Q: What does HSE06 hybrid DFT give for the vacancy–vacancy complex (VW–VW) in 2H-WSe2 (remark: the host may rearrange around v_W–v_W(-1))?
A: The binding energy (positive if they attract) (Fermi level at mid-gap) is 2.20 eV.